Calculated properties

Formula & Space group & System & Method & Remark & Result \\
\hline
RbMgBe3F9 & P-6c2 & - & r2SCAN & - & electron density of states mass 0.62 m_e; effective density of conduction states at 300 K 1.2e+19 per cm³; distance to the next conduction band 1.49 eV; hole mass 6.3 m_e; hole density of states mass 13 m_e; effective density of valence states at 300 K 1.1e+21 per cm³ \\
Pd₉In₂Sn & P4/mmm & - & r2SCAN & - & mean interband ε2 from 800 to 2500 nm 30 \\
C₁₅H₁₀Br₄N₂ & P1̄ & - & r2SCAN+rVV10 & - & volume 12.7 Å³ per atom \\
Ti5InAl4 & P4/mmm & - & r2SCAN & - & interband ε2 (3 eV) 12; interband ε2 (5 eV) 11 \\
Sr₃YCr₂O₈ & P1 & - & r2SCAN+U & - & elastic constant (C44) 79.3 GPa; elastic constant (C55) 79.4 GPa; elastic constant (C66) 99.3 GPa; elastic constant (C14) 0.1 GPa; elastic constant (C15) 5.9 GPa; elastic constant (C16) -2.6 GPa \\
Ti₂Fe₃Ge & P6₃/mmc & - & r2SCAN & - & mean Bader charge (Ti) 1.28 e; mean Bader charge (Fe) -0.53 e; mean Bader charge (Ge) -0.98 e \\
Ta₂BP & P6₃/mmc & - & r2SCAN & - & volume 14.0 Å³ per atom \\
Y₅In₂Ge₂ & Cmce & - & r2SCAN & - & permittivity at 633 nm (ε1) 0.77; permittivity at 633 nm (ε2) 14 \\
Sc₈Ni₂Ru & C2/m & Mössbauer hyperfine parameters of 99Ru & r2SCAN & - & isomer shift against Ru metal (Ru) 0.20 mm/s; quadrupole coupling (Ru) 0.37 mm/s; field gradient Vzz (Ru) 4.83 ×10²¹ V/m²; field gradient's asymmetry (Ru) 0.27 \\
Na₂Zn₃GeP₄ & Cm & - & r2SCAN & - & formation energy -0.40 eV per atom \\
SrHo₂S₄ & Pnma & - & r2SCAN shifted to the HSE06 gap & 4f levels left out & calculated onset above band gap 0.78 eV; onset of direct absorption at 10 per μm 4.06 eV; direct absorption at 589 nm 0.00 per μm; efficiency of an ideal solar cell 0.5 μm thick by direct absorption 1.8 % \\
ScPt₂In₂ & Pmmn & - & r2SCAN & - & electrons per atom (filled shells, Sc 3d) 1.7; band centre from the Fermi level (filled shells, Sc 3d) -2.64 eV; electrons per atom (filled shells, Pt 5d) 9.0; band centre from the Fermi level (filled shells, Pt 5d) -3.48 eV; electrons per atom (filled shells, In 5s) 1.2; band centre from the Fermi level (filled shells, In 5s) -5.95 eV \\
TiTaTe₄ & P2/m & - & r2SCAN+rVV10 & - & calculated band gap 0.00 eV \\
Y8P3Te4S & R-3m & - & r2SCAN+rVV10 & - & absorption of a small sphere in water (400 to 700 nm) 15 μm²/μm³; absorption of a small sphere in water (700 to 1350 nm) 14 μm²/μm³ \\
PbFe₂Cl₈ & C2/m & - & r2SCAN+U+rVV10 & - & electron mass (along c) 12 m_e; electron mass (along b) 15 m_e \\
Sr₄AsPBr₂ & P2/m & - & HSE06 & - & calculated band gap 2.08 eV \\